Simulation summary

Q: What does PBEsol give for Pca2₁ HfO₂ with Y on 12.5% and W on 6.25% of the cation sites (zero stress, single Hf₂₆Y₄W₂O₆₄ SQS, homogeneous polarization switching via the tetragonal phase) (remark: not checked against measurements)?
A: The energy of the switched state referenced to the as-built state, dopants staying on the same sites is -0.6 meV per formula unit and the switched charge density along c divided by two (Ps) is 49.9 μC/cm2.

Task: estimate the r2SCAN+rVV10 result for the polar orthorhombic Pca21 phase of Hf₀.₅Zr₀.₅O₂ with selenium on 6.25% of the anion sites (zero stress, single Hf₁₆Zr₁₆O₆₀Se₄ SQS, homogeneous polarization switching via the tetragonal phase) (remark: not checked against measurements; the tetragonal structure is no minimum here, so the path may pass by others).
Answer: energy of the switched state referenced to the as-built state, dopants staying on the same sites 8.0 meV per formula unit and switched charge density along c divided by two (Ps) 64.9 μC/cm2

Q: What does r2SCAN give for Pca2₁ ZrO₂ with 6.25% Nd on cation sites, compensated by vacancies on 1.56% of O sites ((111)-oriented film at +2% epitaxial strain, biaxial, one Zr₃₀Nd₂O₆₃ special quasirandom structure, uniform switching through the t-phase) (remark: not checked against measurements; the tetragonal structure is distorted)?
A: The energy of the switched state referenced to the as-built state, dopants staying on the same sites is 22.8 meV per formula unit and the switched charge density along c divided by two (Ps) is 37.9 μC/cm2.

Q: What does LDA give for Pca2₁ ZrO₂ with La on 6.25% and Nb on 6.25% of the cation sites ((001)-oriented film at +2% epitaxial strain, biaxial, one Zr₂₈La₂Nb₂O₆₄ special quasirandom structure, uniform switching through the t-phase) (remark: not checked against measurements; the tetragonal structure is no minimum here, so the path may pass by others)?
A: The energy of the switched state referenced to the as-built state, dopants staying on the same sites is -5.6 meV per formula unit and the switched charge density along c divided by two (Ps) is 47.2 μC/cm2.